Relaxed structures from a DFT study of interstitial O near the interface of monoclinic HfO2(001) on amorphous SiO2

They can include metastable forms and reference structures, such as a clean host or a free molecule. Learned potentials proposed many of the starting structures, and made any amorphous part.

A periodic cell (Hf50O179Si39, charge +2, net moment 2 μB), relaxed in HSE06:
268
Lattice="11.4649 0 0 0.1224 11.5557 0 0 0 26.6217" pbc="T T T"
O 10.514 1.823 0.123
O 0.53 4.065 0.064
O 2.917 8.618 0.107
O 7.971 8.816 0.084
O 3.472 11.317 0.083
O 1.2 6.725 0.238
O 6.217 4.118 0.299
O 2.826 2.292 0.505
O 9.659 5.312 0.497
O 0.631 9.306 0.519
O 7.494 0.27 0.599
Hf 5.736 11.399 0.612
O 5.489 7.003 0.775
Hf 3.579 6.768 0.98
Hf 10.038 9.008 0.96
Hf 0.819 2.231 1.212
Hf 7.808 4.489 1.241
Hf 4.765 3.174 1.337
Hf 9.159 0.78 1.397
Hf 2.45 10.099 1.539
Hf 0.155 5.577 1.571
Hf 6.86 8.001 1.651
O 1.236 0.314 1.782
O 8.37 2.694 1.838
O 3.679 4.883 1.779
O 5.893 9.744 1.877
O 10.673 7.352 2.014
O 5.516 1.464 2.34
O 10.174 10.698 2.415
O 0.953 3.782 2.544
O 7.79 6.18 2.455
O 3.332 8.371 2.581
O 8.659 8.68 2.717
O 10.875 1.75 2.754
O 6.361 4.033 2.824
O 1.734 6.273 2.809
O 3.89 10.971 2.787
O 3.584 2.846 3.215
O 10.348 5.106 3.22
O 8.17 0.555 3.27
O 1.288 9.739 3.268
O 5.94 7.6 3.486
Hf 0.272 0.003 3.642
Hf 7.202 2.302 3.662
Hf 2.684 4.616 3.666
Hf 9.542 6.976 3.693
Hf 4.893 9.364 3.722
Hf 4.026 1.062 4.002
Hf 10.916 3.36 4.143
Hf 6.37 5.707 4.142
Hf 1.818 7.937 4.106
Hf 8.732 10.316 4.081
O 1.992 0.803 4.415
O 4.374 5.414 4.471
O 6.72 10.041 4.468
O 8.918 3.001 4.556
O 11.277 7.557 4.578
O 5.914 1.336 5.033
O 1.356 3.648 5.102
O 8.264 5.945 5.109
O 10.602 10.563 5.056
O 3.694 8.266 5.152
O 4.44 10.734 5.345
O 11.216 1.482 5.367
O 6.668 3.804 5.379
O 2.116 6.093 5.405
O 9.013 8.409 5.379
O 3.658 2.067 5.899
O 10.556 4.442 5.935
O 1.425 8.991 5.91
O 8.351 11.371 5.915
O 6.011 6.638 6.032
Hf 1.666 1.756 6.259
Hf 8.553 4.084 6.321
Hf 3.986 6.405 6.329
Hf 10.921 8.656 6.319
Hf 6.357 10.995 6.259
Hf 9.975 0.437 6.715
Hf 5.382 2.788 6.678
Hf 0.832 5.091 6.749
Hf 3.163 9.683 6.71
Hf 7.746 7.385 6.754
O 2.175 11.459 7.034
O 4.425 4.57 7.107
O 6.808 9.182 7.122
O 9.149 2.321 7.262
O 11.409 6.899 7.271
O 10.943 10.306 7.64
O 6.321 1.101 7.667
O 1.701 3.391 7.707
O 8.629 5.706 7.741
O 4.052 8.003 7.756
O 4.867 10.569 7.919
O 0.172 1.304 8.012
O 7.097 3.656 7.968
O 2.504 5.965 8.022
O 9.416 8.208 8.062
O 8.869 0.096 8.531
O 4.372 2.482 8.527
O 2.062 9.328 8.505
O 11.184 4.722 8.613
O 6.71 7.09 8.648
Hf 7.981 1.9 8.897
Hf 3.42 4.275 8.916
Hf 5.718 8.856 8.92
Hf 1.176 11.123 8.872
Hf 10.331 6.563 9.044
Hf 4.845 0.645 9.229
Hf 0.273 2.927 9.341
Hf 7.188 5.266 9.344
Hf 2.563 7.579 9.426
Hf 9.391 9.831 9.354
O 2.83 0.327 9.601
O 5.19 4.99 9.8
O 7.403 9.545 9.801
O 0.571 7.174 10.022
O 9.71 2.159 10.222
O 11.234 10.296 10.189
O 6.7 0.898 10.276
O 2.1 3.261 10.252
O 9.05 5.44 10.313
O 4.455 7.821 10.37
O 7.451 3.4 10.49
O 5.144 10.308 10.541
O 0.644 1.137 10.623
O 2.919 5.657 10.577
O 9.784 8.044 10.844
O 4.491 1.674 11.026
O 2.119 8.921 11.085
O 8.949 10.939 11.141
O 11.308 3.93 11.202
Hf 2.561 1.338 11.382
Hf 10.419 0.408 11.494
Hf 9.287 3.845 11.538
Hf 4.835 6.021 11.534
O 6.835 6.256 11.503
Hf 7.027 10.524 11.648
Hf 0.232 8.34 11.748
Hf 6.286 2.29 11.805
Hf 3.81 9.611 11.915
Hf 1.613 4.664 11.962
O 2.769 11.227 12.344
O 5.193 4.005 12.4
O 1.56 6.841 12.496
Hf 8.433 7.185 12.505
O 7.514 8.896 12.533
O 11.337 10.491 12.646
O 2.669 2.988 12.766
O 7.267 0.699 12.91
O 7.926 3.025 12.975
O 9.43 5.135 13.049
O 4.007 7.804 12.967
O 5.3 10.714 13.101
O 9.843 1.365 13.18
O 3.427 5.38 13.168
O 10.578 7.248 13.278
O 4.985 1.881 13.528
Si 4.102 3.386 13.482
Si 2.813 6.848 13.534
O 0.515 4.849 13.587
Si 8.35 1.643 13.748
Si 10.678 5.702 13.958
O 1.206 9.062 14.015
Si 4.952 0.341 14.197
Si 0.25 10.407 14.196
O 8.04 6.938 14.433
O 3.497 0.318 14.839
O 3.973 3.685 15.019
O 10.375 10.103 15.015
O 1.118 11.476 15.021
O 2.442 7.11 15.085
O 8.072 1.705 15.336
O 5.974 0.289 15.424
O 10.527 5.47 15.548
Si 1.74 8.505 15.488
Si 2.534 11.237 15.808
O 11.005 2.373 15.897
O 0.667 2.758 15.876
Si 8.072 7.191 16.018
O 2.773 9.635 15.975
Si 6.764 1.396 16.303
O 9.166 8.323 16.408
O 0.423 8.488 16.387
Si 10.436 9.26 16.408
O 5.88 2.741 16.541
Si 4.48 3.579 16.545
O 6.626 7.662 16.506
O 4.598 5.115 16.994
O 8.518 5.939 16.967
Si 10.063 5.485 17.122
O 2.487 0.34 17.241
O 3.315 2.851 17.377
O 4.345 7.728 17.605
O 10.44 10.278 17.625
O 7.102 0.727 17.722
O 11.095 6.515 17.839
Si 5.874 8.287 17.781
O 6.203 9.866 17.787
O 2.293 6.072 17.973
Si 3.902 6.199 17.984
O 10.122 4.197 18.132
Si 2.746 1.601 18.217
Si 6.968 10.984 18.691
Si 0.922 6.323 18.807
O 1.318 1.889 18.879
O 6.378 7.742 19.223
Si 10.04 10.551 19.167
O 3.87 1.246 19.288
O 8.425 10.569 19.265
O 4.541 5.857 19.424
O 10.635 0.373 19.567
Si 10.633 4.22 19.712
O 0.561 5.056 19.741
O 1.148 7.655 19.66
O 5.979 11.246 19.935
Si 0.272 1.45 20.038
Si 5.861 6.496 20.107
O 10.651 9.375 20.089
O 7.08 5.458 20.235
O 10.889 2.773 20.351
Si 4.721 0.672 20.526
O 1.759 10.042 20.488
Si 0.643 8.859 20.578
O 9.557 4.915 20.688
O 5.56 1.858 21.209
O 1.132 0.903 21.305
Si 8.121 5.003 21.388
O 3.761 11.504 21.51
O 5.37 6.908 21.594
Si 2.176 11.149 21.612
O 7.595 3.555 21.953
O 5.102 4.265 22.005
O 0.535 8.392 22.12
Si 6.085 2.997 22.204
Si 4.969 5.748 22.644
O 8.174 6.14 22.566
O 1.764 10.511 23.06
O 3.489 5.872 23.207
Si 0.776 9.262 23.454
O 5.961 2.343 23.697
O 5.976 5.838 23.905
Si 7.392 6.58 23.926
O 10.826 9.775 24.012
O 7.156 8.149 24.209
O 10.16 0.671 24.339
O 11.179 2.98 24.435
O 1.753 4.523 24.397
O 8.32 10.39 24.489
O 3.502 1.4 24.561
Si 3.227 5.104 24.608
O 1.375 8.334 24.624
Si 4.811 2.365 24.812
O 10.799 5.527 24.753
Si 9.84 10.742 24.813
O 4.211 3.848 24.916
Si 0.343 4.325 25.069
Si 11.094 1.602 25.216
O 8.218 6.013 25.204
Si 7.312 9.378 25.257
O 1.138 1.099 25.702
Si 9.727 6.216 25.736
O 5.984 10.166 25.691
O 3.439 6.105 25.798
Si 2.78 1.087 25.971
O 10.179 7.718 26.015
Si 1.416 8.194 26.216
O 5.252 1.791 26.29
O 9.992 10.757 26.437

A periodic cell (Hf50O179Si39, charge +1, net moment 1 μB), relaxed in HSE06:
268
Lattice="11.4649 0 0 0.1224 11.5557 0 0 0 26.6217" pbc="T T T"
O 10.497 1.836 0.105
O 0.519 4.086 0.055
O 2.882 8.652 0.093
O 7.944 8.844 0.1
O 3.452 11.334 0.095
O 1.19 6.739 0.232
O 6.158 4.16 0.317
O 2.783 2.308 0.517
O 9.633 5.309 0.521
O 0.593 9.313 0.516
O 7.458 0.275 0.614
O 5.467 7.029 0.746
Hf 5.694 11.414 0.663
Hf 3.56 6.795 0.937
Hf 10.001 9.024 0.968
Hf 0.784 2.244 1.215
Hf 7.761 4.5 1.249
Hf 9.125 0.801 1.4
Hf 4.724 3.204 1.391
Hf 2.407 10.111 1.548
Hf 0.124 5.593 1.582
Hf 6.825 8.008 1.668
O 1.193 0.324 1.778
O 8.315 2.7 1.826
O 3.618 4.921 1.767
O 5.855 9.746 1.889
O 10.629 7.363 2.011
O 5.471 1.466 2.374
O 10.127 10.705 2.402
O 0.906 3.787 2.543
O 7.743 6.183 2.463
O 3.283 8.367 2.569
O 10.822 1.758 2.737
O 8.617 8.682 2.72
O 6.307 4.034 2.833
O 1.661 6.277 2.838
O 3.852 10.974 2.79
O 3.539 2.866 3.226
O 10.31 5.121 3.223
O 8.136 0.566 3.276
O 1.246 9.749 3.27
O 5.884 7.593 3.483
Hf 0.215 0.012 3.644
Hf 7.146 2.3 3.681
Hf 2.622 4.633 3.688
Hf 9.494 6.98 3.703
Hf 4.838 9.362 3.738
Hf 3.972 1.068 4.023
Hf 10.856 3.365 4.146
Hf 1.767 7.945 4.12
Hf 8.669 10.317 4.09
Hf 6.316 5.706 4.166
O 1.936 0.809 4.409
O 8.857 3.031 4.532
O 4.321 5.404 4.485
O 6.659 10.038 4.468
O 11.225 7.567 4.574
O 5.86 1.333 5.042
O 10.543 10.568 5.046
O 1.3 3.653 5.1
O 8.212 5.947 5.116
O 3.643 8.265 5.157
O 11.152 1.482 5.335
O 6.608 3.798 5.393
O 2.067 6.092 5.421
O 8.954 8.403 5.376
O 4.383 10.734 5.351
O 3.597 2.069 5.901
O 10.496 4.418 5.943
O 1.366 8.989 5.916
O 8.282 11.345 5.913
O 5.955 6.627 6.043
Hf 1.595 1.761 6.266
Hf 8.487 4.075 6.339
Hf 10.857 8.643 6.331
Hf 6.29 10.986 6.284
Hf 3.932 6.38 6.363
Hf 9.907 0.439 6.704
Hf 5.319 2.774 6.708
Hf 3.111 9.67 6.729
Hf 0.768 5.088 6.77
Hf 7.695 7.375 6.776
O 2.14 11.461 7.03
O 4.371 4.559 7.144
O 6.734 9.159 7.121
O 9.018 2.28 7.192
O 11.323 6.883 7.254
O 10.877 10.302 7.635
O 6.22 1.077 7.665
O 1.643 3.386 7.708
O 8.566 5.688 7.76
O 4 7.981 7.768
O 0.108 1.31 7.939
O 4.792 10.541 7.934
O 7.03 3.643 7.996
O 2.445 5.941 8.045
O 9.351 8.213 8.043
O 8.804 0.084 8.512
O 4.281 2.456 8.534
O 2.001 9.313 8.502
O 11.119 4.72 8.601
O 6.657 7.06 8.675
Hf 1.102 11.129 8.843
Hf 7.914 1.883 8.908
Hf 5.672 8.835 8.938
Hf 3.331 4.236 8.96
Hf 10.216 6.527 9.048
Hf 4.715 0.62 9.266
Hf 0.164 2.925 9.347
Hf 7.099 5.232 9.411
Hf 2.503 7.569 9.434
Hf 9.358 9.846 9.353
O 2.722 0.273 9.65
O 7.382 9.543 9.775
O 5.098 4.924 9.862
O 9.663 2.284 10.011
O 0.519 7.109 9.956
O 11.223 10.228 10.192
O 6.581 0.874 10.264
O 2.011 3.227 10.286
O 8.961 5.38 10.361
O 4.408 7.781 10.387
O 0.523 1.072 10.493
O 7.355 3.32 10.523
O 5.134 10.26 10.534
O 2.835 5.638 10.638
O 9.699 7.942 10.753
O 4.314 1.655 11.05
O 2.079 8.855 11.102
O 11.236 3.901 11.228
O 8.944 10.968 11.152
Hf 2.357 1.238 11.496
O 6.721 6.171 11.524
Hf 10.544 0.258 11.637
Hf 9.2 3.68 11.589
Hf 4.714 5.952 11.621
Hf 7.032 10.494 11.633
Hf 0.123 8.23 11.671
Hf 6.114 2.252 11.787
Hf 3.832 9.486 11.893
Hf 1.541 4.614 12.004
O 2.95 11.145 12.322
Hf 8.38 7.08 12.438
O 7.512 8.819 12.45
O 4.994 3.921 12.469
O 1.458 6.904 12.59
O 11.027 9.981 12.669
O 9.595 1.727 12.821
O 2.525 2.92 12.83
O 7.175 0.718 12.878
O 3.994 7.718 12.989
O 0.547 0.563 13.117
O 7.58 3.129 13.052
O 9.35 5.013 13.071
O 5.367 10.567 13.129
O 10.488 7.144 13.21
O 3.273 5.388 13.275
Si 3.968 3.206 13.542
O 4.785 1.701 13.559
O 0.459 4.815 13.622
Si 2.719 6.883 13.6
Si 8.196 1.758 13.662
Si 10.589 5.626 13.942
Si 0.37 10.737 13.889
Si 4.937 0.167 14.225
O 1.581 9.701 14.222
O 8.041 6.907 14.398
O 10.71 10.823 15.043
O 3.689 11.404 15
O 3.869 3.539 15.075
O 2.353 7.384 15.099
O 8.128 1.68 15.274
O 6.008 0.29 15.415
O 10.431 5.399 15.536
Si 1.674 8.777 15.572
O 9.02 8.93 15.751
Si 8.183 7.535 15.861
O 1.393 1.667 15.97
O 1.284 0.354 16.095
O 0.169 8.633 16.093
Si 10.376 9.674 16.14
Si 6.823 1.405 16.251
Si 2.923 11.2 16.379
O 5.976 2.783 16.451
Si 4.584 3.629 16.512
O 6.722 7.816 16.453
O 2.57 9.641 16.613
O 4.738 5.211 16.773
O 8.893 6.651 17.042
Si 10.221 5.739 17.106
O 3.477 0.373 17.621
O 3.553 3.024 17.584
O 11.517 6.548 17.63
O 10.286 10.355 17.568
O 7.166 0.782 17.695
O 4.533 7.747 17.695
Si 6.058 8.315 17.822
Si 4.154 6.182 17.939
O 6.337 9.896 17.883
O 2.567 6.036 18.093
O 10.069 4.536 18.216
Si 3.118 1.744 18.446
Si 7.031 11.09 18.727
O 1.549 1.713 18.787
Si 1.157 6.373 18.789
Si 10.076 10.619 19.137
O 6.627 7.688 19.212
O 4.921 5.676 19.264
O 8.475 10.732 19.383
O 10.769 0.396 19.508
O 1.297 7.734 19.625
Si 10.733 4.345 19.718
O 0.659 5.176 19.746
O 4.022 1.763 19.76
Si 0.426 1.467 19.936
O 5.949 11.381 19.881
O 10.738 9.409 19.985
O 11.071 2.83 20.109
Si 6.109 6.417 20.064
O 7.342 5.424 20.313
Si 0.724 8.921 20.528
O 1.828 10.118 20.484
Si 4.849 0.78 20.731
O 9.773 4.877 20.904
O 1.218 0.981 21.278
Si 8.311 5.014 21.54
O 5.448 6.808 21.495
O 5.879 1.683 21.566
Si 2.23 11.21 21.628
O 3.83 11.524 21.578
O 5.233 4.175 22.003
O 0.563 8.459 22.072
O 7.763 3.594 22.157
Si 6.27 2.994 22.399
Si 5.031 5.68 22.576
O 8.275 6.201 22.666
O 3.537 5.803 23.108
O 1.755 10.568 23.057
Si 0.763 9.309 23.429
O 6.08 2.489 23.934
O 5.999 5.832 23.861
Si 7.389 6.611 23.975
O 10.797 9.807 23.965
O 7.11 8.173 24.244
O 10.142 0.693 24.33
O 11.221 2.987 24.418
O 1.709 4.656 24.372
O 8.294 10.405 24.488
O 3.542 1.437 24.594
Si 3.214 5.165 24.566
O 1.337 8.374 24.609
O 10.719 5.508 24.758
Si 9.818 10.761 24.8
Si 4.816 2.437 24.913
O 4.143 3.891 24.956
Si 0.326 4.355 25.065
Si 11.094 1.613 25.206
O 8.154 6.038 25.287
Si 7.281 9.414 25.282
O 1.134 1.092 25.678
O 3.441 6.221 25.707
O 5.955 10.204 25.71
Si 9.687 6.219 25.769
Si 2.77 1.106 25.982
O 10.152 7.721 26.016
Si 1.384 8.214 26.205
O 5.21 1.833 26.384
O 9.974 10.766 26.42

A periodic cell (Hf50O179Si39, charge +1, net moment 1 μB), relaxed in HSE06:
268
Lattice="11.4649 0 0 0.1224 11.5557 0 0 0 26.6217" pbc="T T T"
O 10.508 1.84 0.124
O 0.524 4.087 0.071
O 2.901 8.648 0.116
O 7.96 8.833 0.101
O 3.463 11.336 0.097
O 1.196 6.744 0.249
O 6.194 4.152 0.314
O 2.805 2.31 0.521
O 9.65 5.327 0.518
O 0.614 9.323 0.532
O 7.479 0.279 0.62
Hf 5.718 11.415 0.647
O 5.476 7.025 0.781
Hf 3.566 6.794 0.981
Hf 10.021 9.029 0.979
Hf 0.803 2.252 1.225
Hf 7.788 4.508 1.255
Hf 9.146 0.802 1.411
Hf 4.751 3.203 1.375
Hf 0.142 5.598 1.59
Hf 2.431 10.12 1.557
Hf 6.845 8.015 1.673
O 1.215 0.333 1.788
O 8.344 2.709 1.834
O 3.649 4.911 1.779
O 5.876 9.757 1.891
O 10.655 7.373 2.025
O 5.498 1.477 2.364
O 10.154 10.714 2.42
O 7.771 6.195 2.471
O 0.933 3.799 2.552
O 3.312 8.385 2.588
O 8.641 8.694 2.732
O 10.851 1.769 2.755
O 6.336 4.049 2.834
O 1.707 6.292 2.828
O 3.876 10.988 2.795
O 3.573 2.875 3.232
O 10.337 5.133 3.234
O 8.162 0.578 3.286
O 1.272 9.762 3.283
O 5.919 7.615 3.499
Hf 0.249 0.026 3.657
Hf 7.18 2.319 3.68
Hf 2.658 4.641 3.689
Hf 9.523 6.995 3.715
Hf 4.87 9.38 3.741
Hf 4.004 1.081 4.022
Hf 1.796 7.956 4.127
Hf 8.707 10.331 4.099
Hf 10.891 3.378 4.156
Hf 6.349 5.723 4.168
O 1.968 0.83 4.414
O 8.889 3.048 4.538
O 4.352 5.435 4.48
O 6.695 10.056 4.473
O 11.254 7.578 4.59
O 5.894 1.354 5.039
O 1.333 3.671 5.103
O 8.245 5.967 5.123
O 10.58 10.585 5.063
O 3.672 8.287 5.164
O 11.188 1.501 5.358
O 6.642 3.823 5.389
O 2.097 6.114 5.415
O 8.991 8.425 5.397
O 4.416 10.753 5.354
O 3.633 2.079 5.907
O 1.399 9.002 5.925
O 8.322 11.363 5.925
O 10.531 4.444 5.952
O 5.991 6.65 6.052
Hf 1.634 1.781 6.275
Hf 8.522 4.101 6.338
Hf 10.895 8.666 6.348
Hf 6.329 11.004 6.279
Hf 3.963 6.418 6.355
Hf 9.944 0.454 6.719
Hf 5.356 2.8 6.696
Hf 3.138 9.698 6.73
Hf 0.803 5.116 6.769
Hf 7.727 7.4 6.788
O 2.148 11.474 7.027
O 4.396 4.583 7.115
O 6.778 9.191 7.137
O 9.065 2.301 7.191
O 11.366 6.917 7.279
O 6.267 1.101 7.657
O 1.675 3.414 7.698
O 10.918 10.322 7.656
O 8.605 5.716 7.764
O 4.033 8.015 7.77
O 4.833 10.568 7.929
O 0.145 1.327 7.982
O 7.074 3.67 7.987
O 2.48 5.98 8.027
O 9.389 8.237 8.089
O 8.847 0.11 8.536
O 4.34 2.494 8.528
O 2.036 9.35 8.513
O 11.174 4.761 8.617
O 6.7 7.104 8.68
Hf 7.97 1.923 8.909
Hf 3.379 4.28 8.931
Hf 5.696 8.865 8.949
Hf 1.132 11.149 8.867
Hf 10.286 6.573 9.088
Hf 4.802 0.649 9.229
Hf 0.189 2.954 9.349
Hf 7.167 5.271 9.393
Hf 2.527 7.598 9.444
Hf 9.382 9.871 9.386
O 2.776 0.351 9.588
O 5.156 4.989 9.81
O 7.396 9.584 9.812
O 9.698 2.356 9.998
O 0.55 7.172 10.012
O 11.237 10.279 10.217
O 6.652 0.903 10.26
O 2.054 3.263 10.251
O 9.022 5.425 10.358
O 4.434 7.825 10.381
O 7.408 3.376 10.518
O 5.123 10.308 10.549
O 0.561 1.121 10.602
O 2.884 5.666 10.589
O 9.76 8.02 10.849
O 4.415 1.686 11.005
O 2.107 8.907 11.096
O 11.278 3.935 11.227
O 8.977 10.986 11.201
Hf 2.49 1.35 11.378
O 6.788 6.244 11.503
Hf 9.247 3.736 11.595
Hf 4.783 6.017 11.558
Hf 10.564 0.249 11.696
Hf 7.035 10.537 11.659
Hf 6.185 2.303 11.784
Hf 0.199 8.324 11.781
Hf 3.795 9.591 11.931
Hf 1.568 4.669 11.969
O 2.784 11.235 12.315
O 5.087 3.989 12.386
O 1.531 6.87 12.529
Hf 8.416 7.145 12.481
O 7.526 8.883 12.508
O 11.334 10.218 12.715
O 9.612 1.749 12.836
O 2.598 2.988 12.767
O 7.202 0.764 12.887
O 4.004 7.767 12.969
O 7.641 3.185 13.056
O 9.432 5.091 13.056
O 5.311 10.688 13.097
O 3.374 5.375 13.193
O 10.558 7.227 13.302
O 0.38 0.702 13.51
O 4.849 1.83 13.526
Si 4.024 3.367 13.486
O 0.527 4.864 13.619
Si 2.783 6.851 13.563
Si 8.214 1.802 13.682
Si 10.663 5.677 13.967
O 1.514 9.297 14.113
Si 4.912 0.295 14.203
O 0.49 1.821 14.188
Si 0.481 10.634 14.299
O 8.004 6.882 14.405
O 3.505 0.083 14.913
O 3.943 3.668 15.026
O 10.51 10.309 15.008
O 2.427 7.125 15.107
O 8.102 1.728 15.292
O 5.995 0.308 15.384
O 10.5 5.41 15.553
Si 1.831 8.564 15.561
O 1.229 11.271 15.654
Si 8.113 7.244 15.963
Si 2.748 11.073 16.132
O 9.208 8.411 16.178
Si 6.794 1.4 16.262
O 0.426 8.51 16.327
Si 10.481 9.35 16.312
O 2.942 9.464 16.302
O 5.899 2.736 16.518
Si 4.497 3.568 16.53
O 6.676 7.713 16.486
O 4.642 5.102 16.974
O 8.578 6.069 17.005
Si 10.09 5.514 17.125
O 3.339 2.85 17.383
O 3.038 0.234 17.494
O 10.378 10.231 17.633
O 7.151 0.72 17.673
O 4.432 7.684 17.667
O 11.183 6.504 17.803
Si 5.947 8.268 17.8
O 6.237 9.852 17.821
O 2.371 6.053 18.026
Si 3.979 6.161 18.006
O 10.101 4.239 18.157
Si 2.884 1.618 18.313
Si 6.976 11.014 18.677
O 1.348 1.736 18.765
Si 0.977 6.314 18.808
O 6.484 7.691 19.223
Si 10.023 10.526 19.167
O 8.409 10.602 19.316
O 4.654 5.774 19.421
O 10.643 0.337 19.563
O 3.891 1.6 19.555
Si 10.668 4.216 19.712
O 0.597 5.047 19.735
O 1.163 7.641 19.679
O 5.922 11.341 19.848
Si 0.31 1.403 19.969
Si 5.954 6.449 20.105
O 10.646 9.354 20.095
O 10.958 2.747 20.27
O 7.173 5.418 20.278
O 1.765 10.027 20.488
Si 4.755 0.744 20.609
Si 0.643 8.85 20.581
O 9.64 4.875 20.768
O 1.172 0.902 21.257
O 5.707 1.757 21.41
Si 8.199 4.996 21.455
O 3.784 11.481 21.509
O 5.424 6.868 21.581
Si 2.193 11.142 21.598
O 5.161 4.222 22.029
O 7.673 3.563 22.06
O 0.533 8.399 22.13
Si 6.171 2.991 22.315
Si 5.004 5.719 22.636
O 8.22 6.161 22.607
O 1.763 10.524 23.051
O 3.517 5.851 23.18
Si 0.769 9.282 23.456
O 6.029 2.417 23.835
O 5.995 5.833 23.907
Si 7.399 6.598 23.95
O 10.819 9.803 24.007
O 7.142 8.165 24.229
O 10.15 0.693 24.346
O 11.197 2.996 24.438
O 1.739 4.59 24.401
O 8.311 10.402 24.499
O 3.525 1.43 24.59
Si 3.224 5.145 24.61
O 1.361 8.361 24.635
O 10.772 5.535 24.766
Si 9.831 10.762 24.82
Si 4.818 2.41 24.879
O 4.184 3.881 24.958
Si 0.338 4.35 25.079
Si 11.094 1.619 25.221
O 8.202 6.035 25.243
Si 7.3 9.398 25.277
O 1.137 1.106 25.696
O 5.975 10.19 25.709
O 3.44 6.176 25.773
Si 9.717 6.233 25.761
Si 2.774 1.107 25.987
O 10.172 7.735 26.026
Si 1.402 8.216 26.228
O 5.235 1.821 26.352
O 9.984 10.773 26.441
